Calculated properties

Formula, Symmetry, Case, Method, Result
WSSe, Cm, -0.8% biaxial strain in the (100) plane, PBE+D3(BJ), direction-averaged hole mass mh (harmonic mean) 0.789 m_e; strain energy 2.099 meV per atom; ⟨σ∥⟩ (tension positive) -2.184 GPa
barium strontium titanium oxide BaSrTi2O6, No. 6, uniaxial strain ε = -1.5% along [100], revTPSS, direction-averaged hole mass mh (harmonic mean) 1.232 m_e